Simulation summary

1. Ti3TaGe2C2 [P3m1]: r²SCAN distance between the nearest titanium and carbon atoms 2.12 angstrom, distance between the nearest tantalum and carbon atoms 2.18 angstrom, distance between the nearest titanium and germanium atoms 2.71 angstrom
2. IrPdSb [P21/m]: r²SCAN volume-normalised absorption cross-section of a small spherical particle in water over 400–700 nm 13 μm²/μm³, volume-normalised absorption cross-section of a small spherical particle in water over 700–1350 nm 3.7 μm²/μm³